DFT results

1. CaThN2 [R-3m]: HSE06 with spin-orbit coupling where it matters, averaged at 300 K, over all directions direction-averaged hole mass from HSE06 0.99 m0